Computed values

Q: What does r²SCAN+rVV10 give for a surface Rh atom (bonded to 9 Rh, and to Cl of the adsorbate; 0.1 Å above the adsorbate-free surface's top heavy atom) beside intact adsorbed ZrCl4 on bare Rh(111) slab (coverage 1.01 × 10¹⁴ cm⁻²)?
A: The smallest bond length d(Rh–Rh) is 2.64 Å, the longest Rh-Rh bond distance is 2.76 Å and the Rh(surface)-Cl(adsorbate) bond distance is 2.50 Å.